- CoGeO3 (cobalt metagermanate) (R32), ferromagnetic configuration: RPA@r²SCAN E_form -1.53 eV per atom